At the HSE06 level, an Ag interstitial defect in beta-silicon nitride (charge 0, spin 1/2, about C3h symmetry, nucleus: N with 3 Si at 1.74 to 1.75 Å, 2.86 Å from the atom with the most spin, mean of 6 alike) shows a spin-up minus spin-down p occupation in the atom's PAW sphere of 0.013 electrons. At the HSE06 level, a Mg–Fe defect pair (Mg_Ga–Fe_Ga) in β-gallium oxide (charge -1, spin 5/2, on the Ga site with 6 O at a mean 2.00 Å and the Ga site with 6 O at a mean 2.00 Å, about C1 symmetry, nucleus: O with 1 Ga at 1.81 Å, 1 Fe at 1.89 Å and 1 Mg at 2.04 Å, 1.89 Å from the atom with the most spin) shows a spin-up minus spin-down p occupation in the atom's PAW sphere of 0.147 electrons.